Simulation summary

hexagonal diamond elemental silicon, neutral lithium in an interstitial position, 48-atom cell by GGA-PBEsol => maximum host-atom displacement 0.065 Å